Q: What does r²SCAN give for an additional F atom in a-Al$_{60}$Ti$_{40}$ (average of cells, highest saddle of the minimax percolating path) (remark: a learned potential made the glass)?
A: The first-neighbour distance of F is 1.92 Å and the F coordination number is 3.7.